Calculated properties

ZrB2 (zirconium boride) (space group P6/mmm), solute Cd atoms, rich limits set by the pure elements or spontaneous vacancies, ignoring other compounds by RPBE on r2SCAN geometries (remark: the same calculation in r2SCAN missed its lab check; may not be converged with the cell's size; this route is in doubt) => equilibrium activation energy for diffusion by the Zr vacancy mechanism, relative to its most stable site (Zr-rich limit) 10.54 eV, Q (V_Zr mechanism, equilibrium, B-rich, from the most stable site) 6.96 eV
α-quartz SiO2(10-10) with 7.6 vicinal silanols per nm², etch step (*O)SiF3 + HF(g) + NH3(g) → *OH + NH3(g) + SiF4(g) (HF breaking the last Si-O back bond, with NH3 as the proton's relay; once the site has reacted with 2 HF), 1.31 nm² cell by HSE06-D3(BJ)//r2SCAN+rVV10 with a CCSD(T) cluster correction (remark: not checked against measurements) => energy of the separated products relative to the separated reactants -0.06 eV, energy of the adsorbed products relative to the separated reactants -1.01 eV
O/Ru(0001) at θ = 1/4 ML, hcp hollow sites, (2×2), band of the C-H stretch of CH3 bonded to N (the 2nd highest in wavenumber of 3 such; one mode per cell) at the reacting site after the step Ti(NMe2)4 → Ti(NMe2)3* + NMe2*, 1.0 nm² cell by PBEsol (remark: the product may have lower forms) => mean bond length ⟨r⟩ of the stretching bonds 1.137 Å
ZrSiO4 (zirconium(IV) silicate) (space group I41/amd), pair made of O-site F and O-site N (F_O–N_O), charge 0 by r2SCAN (remark: such values missed their lab check, which had only other elements) => initial-state Zr 3d BE shift vs. pristine bulk (one atom, 2.0 Å from defect center) -0.31 eV, initial-state Zr 3d BE shift vs. pristine bulk (one atom, 3.3 Å from defect center) -0.50 eV, initial-state Zr 3d BE shift vs. pristine bulk (one atom, 3.4 Å from defect center) 0.26 eV
KNbO3(001) thin-film capacitor (polar tetragonal P4mm phase) with Rh-terminated RhAl(001) electrodes at zero bias (short circuit), 16 cation planes thick, ending in NbO2 below and KO above, CsCl-type RhAl strained to fit the film, abrupt single-domain model, polarized toward the top interface, reached by spontaneous reversal from the opposite polarity by PBEsol with a finer k-mesh on r2SCAN+rVV10 geometries (remark: the same calculation in HSE06 missed its lab check; the electrode is strained by up to 5.6%; sensitive to the k-mesh; carriers spilled into the film in r2SCAN+rVV10, so barriers and fields reflect a pinned band edge, not the interface) => n-type SBH (polarization away from the interface) -0.05 eV, E_C − E_F at the interface that the polarisation points towards -0.08 eV, hole Schottky barrier height with polarization pointing away from the interface 1.60 eV, Φ_p (P pointing toward the interface) 1.63 eV
layered hexagonal (held flat) GaN with Zn on 8.33% of the cation sites and Ti on 8.33% of the cation sites, clamped to the wurtzite phase's (0001) plane at +2% biaxial strain, one quasi-random Ga40Zn4Ti4N48 cell by r2SCAN+rVV10 (remark: not checked against measurements) => relative energy (wurtzite film = 0) 371.0 meV per formula unit
AlSb (aluminium antimonide) (space group F-43m), (111) cleavage, cut between atomic planes 2.67 Å apart, with Al outermost on one side and Sb on the other by r2SCAN (remark: may depend on the slab's thickness) => largest local moment μ_max in the unrelaxed, widely separated halves 0.25 μB
4H-carborundum, pair made of Si-site Al and Si-site Al (Al_Si–Al_Si), 4H polytype, charge -1, spin 1/2, on the hexagonal site of Si and the hexagonal site of Si, about Cs symmetry by HSE06 => total net spin on aluminum atoms 0.06 electrons, total net spin on carbon atoms 0.93 electrons, total net spin on silicon atoms 0.01 electrons
first transition state in the aqueous cleavage of the Si-C bond of Si(OH)F2-CH3 (a cluster model of a low-k organosilicate) by water (helped by ethylenediamine), 3 further explicit waters, etchant at 1 mol/L, associative path; at this point: Si-O forms and 2 H transfers by B3LYP-D4/C-PCM => Si–C_LG distance (LG: leaving group) 1.853 Å, imaginary frequency (absolute value) 146 cm^-1, r(Si–O, forming) 2.230 Å, attack angle relative to the bond to the leaving group 85 degrees
amorphous In-Ga-Zn oxide (In:Ga:Zn = 3:2:1), O atom (bonded to 2 In and 1 Ga at 1.82 to 2.16 Å), defect-free, quenched sample 6 by r2SCAN (remark: such values missed their lab check; a learned potential made the glass) => NQCC C_Q for ¹⁷O 4.76 MHz, electric-field-gradient (EFG) asymmetry η 0.40
hydroxyl-terminated α-Al2O3(0001) (15.3 μ-OH/nm²), band of the C-C stretch of CH bonded to two C and Ru (one mode per cell) at the reacting site after the step O-H* + RuCp2 → O-Ru(C5H5)* + CpH, 1.4 nm² cell by rev-vdW-DF2 (remark: the product may have lower forms) => mean bond length ⟨r⟩ of the stretching bonds 1.443 Å
polar orthorhombic (Pca21) ZrO2 with Al on 3.12% of the cation sites and Cl on 1.56% of the anion sites, stress-free, one quasi-random Zr31AlO63Cl cell, uniform polarization reversal with oxygen crossing the cation planes, through Pbcm by LDA (remark: not checked against measurements) => ferroelectric switching energy barrier 123.2 meV per formula unit, ΔE(reversed − initial), same dopant site occupancy 0.2 meV per formula unit, spontaneous polarization P_s (half the switched charge along c) 68.6 μC cm⁻²
AlClI2 adsorbed on Al/Cu-terminated θ-CuAl2(101) by r2SCAN+rVV10//rev-vdW-DF2 (remark: the same calculation in rev-vdW-DF2 missed its lab check; some starts fell apart, so it may be short-lived) => binding energy to the surface (negative if bound) -2.10 eV, formation energy taking Al(s), HCl(g), HI(g) and H2(g) as the reference states -5.03 eV
monoclinic zirconium(IV) oxide (space group P21/c), Zr-site Fe (Fe_Zr), charge -2, spin 2, about C1 symmetry, nucleus: O with 3 Zr at 2.10 to 2.18 Å, 2.47 Å from the atom with the most spin by r2SCAN on HSE06 geometries => C_Q(¹⁷O) 1.16 MHz, spin density integrated over the atom's Voronoi cell 0.026 electrons
Si (elemental silicon), pair made of substitutional Bi and substitutional S (Bi_Si–S_Si), in its lowest form at each charge by HSE06 => minimum principal component of the elastic dipole tensor for q = 0 (positive = expansive) 4.4 eV, median of the three elastic dipole tensor eigenvalues for the defect with charge 0 (positive when the crystal tends to expand) 4.4 eV, largest principal value of the elastic dipole tensor in charge state 0 (positive for lattice expansion) 13.1 eV
otherwise H-covered Si(001)-2×1, with its top layer of Ge, reaction GeH2C4H9* → GeH3* + CH2C(CH3)2(g) (β-hydride elimination; the group's β H atom goes to the Ge atom that bore the alkyl) at the two atoms of one dimer (Ge-GeH2C4H9 and Ge-H), 2.36 nm² cell by r2SCAN+rVV10 (remark: its k-points omit Γ, so the gap may be too wide) => vacuum-referenced LUMO level of the slab after the step and desorption of any gaseous product -3.29 eV